Task: estimate the r2SCAN result for Sc2ZrC (R-3m).
Answer: volume per atom 19.3 Å^3/atom